Computed values

Calculations on CH4* dissociation to CH3* and H* on the Al/Co-terminated CoAl(110) surface at a preadsorbed AlCl coverage of 4.4 nm⁻² (in-plane cell area 0.91 nm²) with harmonic transition-state theory on rev-vdW-DF2 (remark: this method missed its lab check on clean surfaces' barriers) yield a 300 °C reverse rate constant per site at unit coverages, log10(k/s⁻¹) of 4.9 and a log10 of the reactive sticking coefficient at 300 °C, neglecting site blocking by the layer of -4.6.
Calculations on the reaction Sc* + 3 F* + 2 HBr(g) → Sc vacancy + ScFBr2(g) + 2 HF(g) at a top Sc atom (originally bonded to 6 F) on ScF3(100) at its sixfold site (1.62 nm² cell) with HSE06-D3(BJ)//r²SCAN+rVV10 (remark: r2SCAN+rVV10 missed its lab check on which materials etch; includes a rearrangement of the surface; the vacancy's form may be peculiar to r2SCAN+rVV10) yield an overall reaction energy per atom removed of 5.11 eV.
Calculations on a Si atom (in SiH3; bonded to 3 H, and to As of the surface) of the adsorbed product of the step SiH3(NiPr2) → SiH3* + NiPr2* on clean InAs(110) surface (adsorbate coverage of 0.64 per nm²) with PBEsol ΔSCF on r²SCAN+rVV10 geometries (remark: its lab check passed, but had no case like this; the product may have lower forms) yield a Si 2p3/2 binding energy (referenced to the vacuum level of the adsorbate-free surface, calibrated to one measured line) of 105.15 eV.
With r²SCAN+rVV10, we obtain for the band of the symmetric N-C stretch of CH3 bonded to N (4 modes per cell) at the reacting site after the step Hf(NMe2)4 → Hf(NMe2)3* + NMe2* on Ru(0001) covered by a quarter monolayer of hcp-hollow O in a (2×2) structure (in-plane cell area of 1.0 nm²) (remark: the product may have lower forms) an average length of the bonds undergoing the stretching vibration of 1.461 Å and an interatomic force constant along the bond axis, from the Cartesian Hessian of 18.6 eV/Å².
With r²SCAN on r²SCAN+rVV10 geometries, we obtain for a free-standing (101) film of 6 cation layers cut from tetragonal (P42/nmc) Hf0.5Zr0.5O2 (indexed on a 3.6 × 3.6 × 5.2 Å cell, Hf and Zr in alternate planes, bare, doped with 2 In for Hf and 1 O vacancy per 45 Å² cell, dopants in the outermost cation layer) (remark: the same calculation in r2SCAN+rVV10 missed its lab check; includes the doped film's leaving its phase; the doped film is only metastable with the dopants in the middle; includes a rearrangement of a face with the dopants in the middle) an In segregation energy relative to the film center, negative when favorable of -0.883 eV per In.
Calculations on an In atom (bonded to 5 O; to 4 O without the defect; 2.49 Å from the defect) at an O vacancy (charge +2; the missing O was bonded to 2 In and 1 Ga; nearest metals Ga at 2.0 Å, In at 2.2 Å, In at 2.5 Å, Ga at 3.3 Å and Zn at 3.6 Å) in non-crystalline In–Ga–Zn oxide with [In]:[Ga]:[Zn] = 2:1:2 with LAK on r²SCAN geometries (remark: such values missed their lab check, which had only other elements; a learned potential made the glass; includes a lasting rearrangement of the glass; the sign means little, as η is near 1) yield a ¹¹⁵In nuclear quadrupole coupling constant (C_Q) of 277 MHz.
Calculations on NbBr5(a) → NbBr4(a) + Br(a) on Si-terminated NbSi2(10-12) predosed to a coverage of 7.8 Cl atoms/nm² (in-plane cell area 1.53 nm²) with r²SCAN+rVV10//rev-vdW-DF2 (remark: the same calculation in rev-vdW-DF2 missed its lab check on clean surfaces' barriers; the surface itself rearranges; an adsorbed state may be short-lived; the layer has a lower arrangement that the search missed; the layer rearranges into a higher form than its reference, and a lower one may exist) yield an activation energy (Ea) relative to the adsorbed reactant state of 0.34 eV.
Calculations on the reaction WOF4(g) + 3 HCOOH(g) → W(s) + 3 CO2(g) + H2O(g) + 4 HF(g) with RPBE//rev-vdW-DF2 (remark: this method missed its lab check, putting depositions too far uphill) yield a ΔE_elec of reaction of 1.73 eV, a reaction Gibbs energy at 200 °C with all gaseous species at partial pressures of 1 bar of -0.83 eV, a reaction Gibbs energy at 300 °C with all gaseous species at partial pressures of 1 bar of -1.34 eV and a reaction Gibbs energy at 400 °C with all gaseous species at partial pressures of 1 bar of -1.84 eV.
With ωB97M-V//ωB97X-D3(BJ), we obtain for gaseous Co(CO)2(NO)(PMe3) (name: dicarbonyl(nitrosyl)(trimethylphosphine)cobalt) (remark: spin-contaminated) a Co(3d) character of the attached electron's orbital at the anion's equilibrium geometry of 52 %, a C(2p) character of the attached electron's orbital at the anion's equilibrium geometry of 13 %, a N(2p) character of the attached electron's orbital at the anion's equilibrium geometry of 13 %, an O(2p) character of the attached electron's orbital at the anion's equilibrium geometry of 11 % and a r.m.s. radius of the attached electron's orbital in the geometry-optimised anion of 1.7 Å.
With r²SCAN, we obtain for the F-Be pair (F_N–Be_Ga) in wurtzite GaN (in the q = +1 charge state) (remark: such values missed their lab check) a ΔEB(N 1s) relative to the perfect crystal (initial state, mean of 3 atoms 2.3 Å from the defect centre) of 0.01 eV, a ΔEB(N 1s) relative to the perfect crystal (initial state, mean of 2 atoms 3.4 Å from the defect centre) of 0.59 eV, a ΔEB(N 1s) relative to the perfect crystal (initial state, mean of 2 atoms 3.9 Å from the defect centre) of 0.57 eV, a ΔEB(N 1s) w.r.t. perfect bulk (initial-state approx., 1 atom, 4.1 Å from defect center) of 0.57 eV and a ΔEB(N 1s) w.r.t. perfect bulk (initial-state approx., 1 atom, 4.2 Å from defect center) of 0.57 eV.
Calculations on diffusion of the N vacancy along the Σ7 (21-30) twin boundary in WC-type TaN with RPBE (remark: not checked against measurements) yield a segregation energy relative to the same defect in bulk TaN (negative = favourable) of -2.64 eV.
With r²SCAN, we obtain for Cl_i migration in tetragonal TiAl (P4/mmm, tetragonal) (remark: not checked against measurements; run without spin, though r2SCAN would give the crystal moments) a 3D migration energy barrier Em without zero-point correction of 1.71 eV and a ZPE-corrected migration barrier for 3D diffusion of 1.69 eV.
With rev-vdW-DF2, we obtain for an ordered monolayer of the amine C6H7N (R-NH2 → RNH2*, R = phenyl) on bare wurtzite ZnO(10-10) (2.98 molecules per nm², 1 per cell) (remark: this kind of calculation missed its lab check; such changes were mostly too negative) a work function shift ΔΦ on coating (vacuum-level step, excluding band bending) of -1.51 eV.
With r²SCAN, we obtain for the O-N pair (O_P–N_P) in zinc-blende InP (F-43m, cubic) (charge -1, C1 but nearly Cs symmetry, local vibrational mode: the 3rd highest of 5) a mode kinetic energy fraction on the defect O of 0.92, a modal KE fraction (In neighbour, 2.15 Å from defect O) of 0.03 and an angle between ⟨111⟩ and the displacement of the defect O atom of 18 degrees.
Calculations on Bi on Si's site next to interstitial C in diamond cubic Si (Fd-3m) (net spin 1 μB at charge 0 and 0 μB at charge -1) with HISS yield a generalized coordinate change ΔQ, charge states 0/-1 of 1.04 amu^½ Å and a maximum atomic displacement between charge states 0 and -1 of 0.10 Å.
With PBEsol on HSE06 geometries, we obtain for Tc on Sn's site in rutile SnO2 (P42/mnm) (charge +1, spin 1, about C2h symmetry, nucleus: Sn with 6 O at 2.05 to 2.13 Å, 3.74 Å from the atom with the most spin, mean of 2 alike) a Voronoi spin population of the atom of 0.004 electrons.
Calculations on cation-codoped polar orthorhombic Hf0.5Zr0.5O2 containing La (12.5% of cation sites) and Mo (6.25% of cation sites) (σ = 0, Hf13Zr13La4Mo2O64 SQS (one configuration), monodomain, direction 1 = longest axis, direction 3 = +P defined from the fluorite structure) with GGA-PBEsol (remark: not checked against measurements) yield a stiffness matrix element C11 of 262 GPa, a stiffness matrix element C22 of 323 GPa, a stiffness matrix element C33 of 325 GPa, a stiffness matrix element C23 of 124 GPa, a stiffness matrix element C13 of 93 GPa and a stiffness matrix element C12 of 114 GPa.
Calculations on a surface Ge atom (bonded to 3 Ge, and to Si of the adsorbate; 0.3 Å below the adsorbate-free surface's top heavy atom; one of 3 alike) beside the adsorbed product of the step SiCl3* → SiCl2* + Cl* (earlier: Si2Cl6 dissociates at its bond to SiCl3; SiCl3 = trichlorosilyl) on bare Ge(100), with buckled dimers (p(2×2)) (coverage 0.78 per nm²) with PBEsol ΔSCF on r²SCAN+rVV10 geometries (remark: its lab check passed, but had no case like this; a 3p hole stands in for the 3d one; the product may have lower forms) yield a Ge 3d5/2 binding energy (referenced to the vacuum level of the adsorbate-free surface, calibrated to one measured line) of 33.77 eV and a XPS chemical shift of Ge 3d5/2 from the substrate component of -0.05 eV.
Calculations on gaseous TiCl3(OH) (name: trichloro(hydroxo)titanium) with binary-encounter-Bethe (BEB) theory on G0W0 levels//ωB97X-D3(BJ) (remark: not checked against measurements) yield a total ionisation cross section σ_ion for 100 eV electrons of 15.0 Å², a total ionisation cross section σ_ion for 200 eV electrons of 11.9 Å², a total ionisation cross section σ_ion for 500 eV electrons of 6.99 Å² and a total ionisation cross section σ_ion for 1000 eV electrons of 4.24 Å².
With HSE, we obtain for Ca-site La in cubic CaF2 (N↑ − N↓ equivalent to 0 μB at q = +1 and 1 μB at q = 0) (remark: from an extrapolated curve; such barriers missed their lab check, and real ones can be far lower) a classical activation energy for electron capture at charge +1, from the CC diagram of 0.07 eV and a Marcus electron-capture barrier, q = +1 of 0.08 eV.
Calculations on the Ti-Sr pair (Ti_Zr–Sr_Zr) in m-ZrO2 (lowest-energy configuration for each charge state) with HSE (remark: the pair may not be bound; not checked against measurements) yield a relaxation volume for q = -3, EF at the VBM of 13.0 Å^3 and a defect relaxation volume in charge state -3 at EF = E_CBM of 14.7 Å^3.
With r²SCAN, we obtain for La-site C in hexagonal La2O3 (P-3m1, trigonal) (charge +1, at a 4-fold site of O, 4-fold site of O and a 4-fold site of O, C1 symmetry, local vibrational mode: the 4th highest of 6) (remark: its lab check passed, but had no case like this; the structure may be metastable in r2SCAN) a Δω_harm (¹²C→¹³C at defect C) of -25.8 cm⁻¹.
With rev-vdW-DF2, we obtain for an ordered monolayer of the phosphonic acid C6H7O3P (R-PO(OH)2 → RPO3* + H2, R = phenyl) on pristine NiAl(110) (surface density 3.46 molecules per nm², 2 in each cell) (remark: not checked against measurements; the molecules pull a cation off the surface, and may etch it) a grafting energy per molecule from the vapour onto the ungrafted surface (favourable when negative) of -3.10 eV and a monolayer formation energy per unit area from the uncoated surface and the gas (negative if favourable) of -10.7 eV/nm².
Calculations on interstitial H near the interface of amorphous La2O3 on amorphous HfO2 (5.2 Å into the amorphous HfO2 from interface 1, bonded to 1 O at charge +1, bonded to 3 Hf at charge -1) with TASK (remark: one site in one model; a metastable level in HSE06; the H stays a proton, with its electrons on the stack's own atoms; the same calculation in HSE06 missed its lab check) yield a thermodynamic charge-state transition energy (+1/0) measured from the valence band top of amorphous La2O3 of 4.52 eV and a thermodynamic charge-state transition energy (0/-1) measured from the valence band top of amorphous La2O3 of 0.28 eV.
Calculations on the gas-phase proton-transfer reaction GeH4 + (CH3)2NNH2 → GeH3NHN(CH3)2 + H2 with transition-state theory with Eckart tunneling on ωB97M-V//ωB97X-D3(BJ) (remark: this method missed its lab check on rates) yield a log₁₀ of the rate coefficient in cm³ molecule⁻¹ s⁻¹ at 100 °C in the high-pressure limit of -41.5, a log₁₀ of the rate coefficient in cm³ molecule⁻¹ s⁻¹ at 200 °C in the high-pressure limit of -35.7, a log₁₀ of the rate coefficient in cm³ molecule⁻¹ s⁻¹ at 300 °C in the high-pressure limit of -31.8 and a log₁₀ of the rate coefficient in cm³ molecule⁻¹ s⁻¹ at 400 °C in the high-pressure limit of -29.0.
Calculations on the recoil ejection of Ti from the surface of TiN(100) with each replaced N exchanged for 2 O, 8.4 per nm², starting from the bare surface (outward normal impulse on the titanium atom, bound to the surface via 4 oxygen neighbors and recessed 0.61 Å from the highest atom, recoil energy 15.6 eV, one trajectory in a 0.71 nm² cell at 0 K) with r²SCAN molecular dynamics yield a Ti height change z(64.12 fs) − z(0) of 3.56 Å, a Ti height change z(80.74 fs) − z(0) of 4.07 Å, a Ti height change z(97.58 fs) − z(0) of 4.52 Å, a Ti height change z(120.04 fs) − z(0) of 5.06 Å, a Ti height change z(142.49 fs) − z(0) of 5.54 Å and a Ti height change z(167.75 fs) − z(0) of 6.04 Å.
Calculations on Ga on Mg's site next to Ti on Mg's site in MgO (Fm-3m) (charge -1, spin 1, about C2v symmetry, nucleus: O with 5 Mg at 1.97 to 2.15 Å, 3.63 Å from the atom with the most spin, mean of 2 alike) with DD-PBE0 on HSE06 geometries yield a ¹⁷O A_iso of 0.82 MHz, an anisotropic part b of the ¹⁷O hyperfine interaction (A∥ = a_iso + 2b) of -0.67 MHz, an oxygen-17 quadrupole coupling constant (QCC) of 0.92 MHz and a Voronoi spin population of the atom of 0.002 electrons.
Calculations on the TS3 structure on the Mo–O cleavage pathway of MoO2(OH)-OMoO2OH (a molecular model of MoO3) reacting with H2SO4 in water (3 further explicit waters, etchant at 1 mol/L, its parts already together, a path on which the metal first binds the new group; at this point: Mo-O breaks) with ωB97M-V/SMD//B3LYP-D4 yield a bond order (Wiberg) of the Mo–O linkage to the departing fragment of 0.06, an IAO charge on the central Mo atom of 1.90 e and an intrinsic atomic orbital (IAO) charge of the departing oxygen of -0.77 e.
With HSE06-D3//r²SCAN+rVV10, we obtain for O3 adsorbed on bare anatase TiO2(001) (coverage 0.78 per nm², intact) (remark: the real surface's reconstruction is left out; the surface is metastable, as it has a lower form; at best metastable, as a reacted form is lower in r2SCAN+rVV10; a bond of the surface opens) a ΔE_ads (negative means binding) of -1.42 eV.
Calculations on the Si vacancy (V_Si) near the SiO2/4H-SiC(1-100) interface (on the 4H-SiC side, 2.8 Å from interface 1, site with 4 C nearest neighbors) with HSE (remark: one site in one model; the defect moves or rebonds away from this site; this method missed its lab check) yield a +2/+1 CTL referenced to the 4H-SiC VBM of 1.15 eV, a +2/+1 transition level below the CBM of 4H-SiC of 1.98 eV, a thermodynamic charge-state transition energy (+2/+1) measured from the valence band top of amorphous SiO2 of 3.31 eV, a (+2/+1) charge transition level below the CBM of amorphous SiO2 of 4.17 eV, a +1/-1 CTL referenced to the 4H-SiC VBM of 2.00 eV and a +1/-1 transition level below the CBM of 4H-SiC of 1.14 eV.
Calculations on the gas-phase dissociative electron attachment e⁻ + Zr(NMe2)3(O2CH) → Zr(NMe2)3⁻ + O2CH with B2GP-PLYP-D3(BJ)//ωB97X-D3(BJ) (remark: not checked against measurements) yield a thermochemical reaction threshold ΔE(0 K) of 5.72 eV.
Calculations on HF* dissociation into F* and H* on the Si-terminated ZrSi2 (021) slab, axes labelled so that c < a < b with harmonic transition-state theory on optB88-vdW//rev-vdW-DF2 (remark: the same calculation in rev-vdW-DF2 missed its lab check on barriers) yield a base-10 logarithm of the forward reaction rate constant in s⁻¹ at 200 °C of 13.0, a base-10 logarithm of the forward reaction rate constant in s⁻¹ at 300 °C of 13.1, a base-10 logarithm of the forward reaction rate constant in s⁻¹ at 400 °C of 13.1, a 300 °C reverse rate constant per site at unit coverages, log10(k/s⁻¹) of -0.9 and a common logarithm of the reaction probability per molecule striking the surface from the gas at 300 °C of 0.0.